Calculated properties

Within HSE06+D3(BJ), Cd6S5Te (P3m1) is found to have a calculated width of the largest electronic gap close to EF of 0.686 eV and a calculated occupied-unoccupied gap of 0.686 eV.
Within PBE+D3(BJ), MgCu2 (Fd-3m) is found to have a near-Fermi-level density of states (DOS, window half-width ≈ 0.4 eV) of 0.379 states/eV per atom.
In experiments on the (111) surface of Al (Fm-3m), the work function is 4.24 eV ((111) face, clean surface). Within WC, a (111)-oriented face-centered cubic aluminum surface (9.2 Å thick) is found to have an E_vac − EF of 4.08 eV.
Fe3CoNi4B4 (Amm2) was studied in PET-OMat-S (machine-learned potential), where its V/N equals 8.8 Å^3/atom.